First-principles data

monoclinic SnZn2GeN4 (Pc, no. 7) by PET-MAD-S 1.6 (machine-learned potential) -> Voigt–Reuss–Hill shear modulus 83.91 GPa, E_VRH 214.5 GPa, ω_max(Γ) of the simulation cell 720.2 1/cm, ν (Hill average) 0.278, longitudinal sound velocity v_l (polycrystalline) 6.564 km/s, shear sound speed (polycrystalline) 3.638 km/s
Cs2AgInCl6 double perovskite (Fm-3m) by PBEsol -> Voigt–Reuss–Hill shear modulus 12.28 GPa, E_VRH 32.78 GPa, single-crystal elastic constant C11 51.55 GPa, single-crystal elastic constant C12 23.71 GPa, single-crystal elastic constant C44 11.30 GPa, ν (Hill average) 0.334